Computed values

[r²SCAN] Au4Sn3 in I-43d, Bi on the Sn site, site fraction 1/12: mean distance from the doped site to its 8 nearest neighbours = 3.097 Å, change in volume per atom = 0.993 %
[PBEsol] HfTi2V2N5 in I4/mmm, (001) surface, 10.6-Å-thick slab: surface energy = 1.34 J/m2
[HSE06] BaAgAlGe2 in I-4m2, neutral antisite Ge on the Al sublattice, 25-atom host supercell: density of states within about 0.4 eV of the Fermi level = 0.265 states/eV per atom
[HSE06] Hf2V3Pt in R-3m, neutral antisite Pt on the Hf sublattice, 24-atom host supercell: density of states within about 0.4 eV of the Fermi level = 0.754 states/eV per atom